{"compound": "Cl on O's site in amorphous In-Zn oxide (In:Zn = 5:1)", "system": "mean over sites", "method": "r2SCAN + transition-state theory", "remark": "a learned potential made the glass; not checked against measurements; a lower hop is often missed; one hop doesn't show how mobile it is", "log₁₀(k/s⁻¹) for the lowest-barrier Cl hop to another site, q = +1, 100 °C": -13.8, "log₁₀(k/s⁻¹) for the lowest-barrier Cl hop to another site, q = +1, 250 °C": -6.1, "log₁₀(k/s⁻¹) for the lowest-barrier Cl hop to another site, q = +1, 400 °C": -1.9}